compound & symmetry & case & theory & surface energy [J/m²] \\
\hline
Zn$_{2}$Ti$_{5}$N$_{3}$(01-15) surface & R-3m & - & r2SCAN meta-GGA & 1.90 \\
Sc2Ti2O7 & Fd-3m & (331) surface & r2SCAN meta-GGA & 0.96 \\
MgSn(112) surface & P4/mmm & - & r2SCAN meta-GGA & 0.52 \\
MgZr$_{5}$In$_{3}$(0001) surface & P6$_{3}$/mcm & - & r2SCAN meta-GGA & 1.59 \\